DFT results

Compound & Space group & System & Method & Remark & Result & measured \\
\hline
SrBiO2Cl(0 1 0) surface & P21/m & d_slab = 4.2 Å & HSE06 & - & EA 2.36 eV & - \\
YO & R-3m & - & HISS+SOC & - & calculated bandgap 0.00 eV & - \\
Y2Pd5Si2 & P4/mmm & - & MACE-MPA-0 (machine-learned potential) & - & mean atomic volume 17.4 A^3/atom & - \\
Hf2Ge & I4/mcm & K substituting for Hf, 1 in 16 & HSEsol & - & density of states within about 0.4 eV of the Fermi energy 0.469 states/eV per atom & - \\
FeNiCu2 & P4mm & - & r²SCAN & - & unit cell dimension a 2.524 Å; c-axis length 7.139 Å; ρ 8.821 g/cm3; average nearest-neighbor distance 2.496 Å; minimum interatomic distance 2.478 Å & - \\
B1 InAs(1 1 0) surface & - & d_slab = 4.0 Å & v2-sregTM & - & calculated bandgap 0.00 eV & bulk InAs (phase not stated): band gap = 0.36 eV (direct, approximate value) \\
GaAl3As2SbP & Pm & - & PBEsol & - & mean atomic volume 23.6 A^3/atom & - \\
Pd8InAl2 & C2/m & - & PBEsol & - & elastic-constant Debye temperature T_D 302.1 K & - \\
Nb3VMo2Si2 & Pmm2 & - & r²SCAN & - & ρ 7.867 g/cm3; average nearest-neighbor distance 2.535 Å; unit cell dimension a 4.970 Å; unit cell dimension b 4.992 Å; c-axis length 4.915 Å; mean V–neighbor distance (14 nearest neighbors) 2.880 Å & - \\
La3Ni4In2 & C2/m & - & SOGGA & doubtful: it includes the strain energy of another functional's geometry & ΔH_f -0.37 eV atom⁻¹ & - \\
Pt2Se3Te & C2/m & two-dimensional crystal, 3-layer slab & r2SCAN+rVV10 & - & EA 4.73 eV & - \\
L21 Ni2CuSb & - & - & PBEsol+DMFT & - & calculated bandgap 0.00 eV & - \\
KGa3 & F222 & neutral K-site vacancy (V_{K}) (19-fold site), potassium-rich, 24 atoms/cell & TPSS & doubtful: it includes the strain energy of another functional's geometry & formation energy 0.82 eV & - \\
CaMg2InO & P4/mmm & - & SevenNet-0 (machine-learned potential) & - & Hill-averaged shear modulus G_H 32.91 GPa; Young's modulus (Voigt–Reuss–Hill average) 86.84 GPa; maximum zone-centre vibrational frequency of the computational cell 238.5 cm-1; Poisson's ratio from the Hill-averaged bulk and shear moduli 0.319 & - \\
ringwoodite (Mg2SiO4) & - & Zn substitutional on Si (Zn_{Si}), on 1 of 8 sublattice sites & r²SCAN & - & energy of substitution 9.04 eV & - \\
HfCoSi & Pnma & W substitutional on Hf (W_{Hf}), with 12.5% tungsten & PBEsol & - & density of states within about 0.4 eV of the Fermi energy 0.631 states/eV per atom & - \\
TiNi6Ga & P4/mmm & - & PBEsol & - & density of states within about 0.4 eV of the Fermi energy 0.812 states/eV per atom & - \\
GaGeSe & R-3m & neutral Ga-on-Ge antisite (Ga_{Ge}), 24-atom host supercell, chemical potentials taken from the elemental phases & rVV10 & - & formation energy 0.36 eV & - \\
TiPt6In & P4/mmm & - & r²SCAN & - & density of states within about 0.4 eV of the Fermi energy 0.479 states/eV per atom & - \\
Ta2MoPd(1 1 0) surface & P4/mmm & d_slab = 11.4 Å & PBEsol & - & calculated bandgap 0.00 eV & - \\
Sr3AuSn3 & P-1 & neutral Sn-site vacancy (V_{Sn}) (next to 2 Sn), supercell of 28 atoms & SOGGA & - & density of states within about 0.4 eV of the Fermi energy 0.421 states/eV per atom & - \\
Mo4Cr3WMn4Al4 & P-43m & - & LDA & - & mean atomic volume 12.7 A^3/atom & - \\
Al2V2O7 & C2/c & - & PBEsol & - & harmonic mean of the directional hole effective masses 1.961 m_e; Hill-averaged shear modulus G_H 54.14 GPa; Young's modulus (Voigt–Reuss–Hill average) 142.6 GPa; maximum spin magnetic moment on a single atom 0.775 Bohr magnetons; Poisson's ratio from the Hill-averaged bulk and shear moduli 0.317; longitudinal sound velocity v_l (polycrystalline) 7.505 km/s & - \\
BaZnTiSe4 & - & slab model of the (100) surface, approximately 12 Å thick, indexed in the unit cell of the ordered structure & TM & - & calculated bandgap 1.77 eV & - \\
CoNiCu & P4mm & neutral Co-on-Ni antisite (next to 4 Cu and 8 Ni), 54-atom cell, from the pure elements & PBEsol & - & formation energy 0.23 eV & - \\
Hf5MoSi4 & P4/m & neutral Mo interstitial, 30-atom cell, from the pure elements & MS1 & doubtful: it includes the strain energy of another functional's geometry & formation energy 4.19 eV & - \\
Cs5CuBi2(11-20) surface & R-3m & d_slab = 12.9 Å & HSE06 & - & average nearest-neighbor distance 3.338 Å; slab thickness between the outermost nuclei 11.06 Å; minimum interatomic distance 2.597 Å & - \\
stannite Cu2ZnGeSe4 & - & Ir substitutional on Ge (Ir_{Ge}), on 1 of 4 sublattice sites & PBEsol & - & energy of substitution 1.81 eV & - \\
SrRuSi3 & I4mm & Al substituting for Si (4-fold site), 1 in 27 & rMS-RPBEl & doubtful: it includes the strain energy of another functional's geometry & energy of substitution 0.15 eV & - \\
Ca2AgTeO6 & P1 & neutral Te-on-Ca antisite (Te_{Ca}) (site 1 of 2), supercell of 30 atoms & HSE06 & - & density of states within about 0.4 eV of the Fermi energy 0.184 states/eV per atom & - \\
wurtzite-stannite Cu2HgSiS4 & - & Ca substitutional on Cu (Ca_{Cu}), on 1 of 8 sublattice sites & HSE06 & - & calculated widest band gap in the vicinity of the Fermi level 1.328 eV; calculated highest occupied to lowest unoccupied eigenvalue gap 0.000 eV & - \\
Mg4Rh3Cu(1 0 0) surface & I4/mmm & d_slab = 6.6 Å & HSE06 & doubtful: it includes the strain energy of another functional's geometry & surface energy γ 1.54 J/m^2 & - \\